Computed values

low-density amorphous InGaZnO4 (5.53 g/cm³), O atom (bonded to 2 In, 1 Ga and 1 Zn; 3.95 Å from the defect) at an O vacancy holding one H (charge -1; as H on metal; the missing O was bonded to 4 In; nearest metals In at 1.9 Å, In at 2.0 Å, In at 2.5 Å, In at 2.7 Å and Ga at 3.6 Å)
functional: HSE06 on r2SCAN geometries
remark: such values missed their lab check; a learned potential made the glass; metals trap two of the electrons, and in HSE06 such forms are almost never as stable as charge +1; includes a lasting rearrangement of the glass; the sign means little, as η is near 1
¹⁷O NMR quadrupolar coupling parameter C_Q: 2.69 MHz

amorphous SiO2 surface bearing 4.1 OH groups per nm², reaction O-H* + Ru(tmm)(CO)3 → O-Ru(CO)3(tmm·H)* (Ru(tmm)(CO)3 = tricarbonyl(trimethylenemethane)ruthenium) at a full inhibitor layer of benzotriazole (bound by benzotriazole + OH* → C6H4N3* + H2O; 2.1 per nm²), 1.45 nm² surface unit cell
functional: rev-vdW-DF2//r2SCAN+rVV10
remark: not checked against measurements; one patch of a glass that a learned potential made; the slab has a lower form
apparent barrier (transition state vs. separated reactants): 0.82 eV
activation energy Ea referenced to the adsorbed state: 1.53 eV
increase in TS energy caused by the inhibitor, relative to the uninhibited surface, each at its best site: 0.59 eV
energy of the adsorbed products relative to the separated reactants: -0.48 eV

pristine Ru(0001), reaction [CH3S]* + HfCp(NMe2)3 → NMe2* + [CH3S]Hf(C5H5)(NMe2)2 (HfCp(NMe2)3 = (cyclopentadienyl)tris(dimethylamido)hafnium) at a full inhibitor layer of methanethiol (bound by MeSH → CH3S* + ½ H2; 6.3 per nm²), less one molecule per cell,, 1.57 nm² surface unit cell
functional: optB88-vdW//r2SCAN+rVV10
remark: not checked against measurements
energy of the adsorbed products relative to the separated reactants: 1.60 eV

CH3F/Si(100)-(2×1)-H (one H bonded to each dimer atom), undissociated, 0.85 molecules/nm²
functional: r2SCAN+rVV10
shortest nonbonded F···Si distance between adsorbate F and surface Si: 3.17 Å
maximum change in C–F bond length upon adsorption: 0.009 Å
maximum change in C–H bond length upon adsorption: -0.001 Å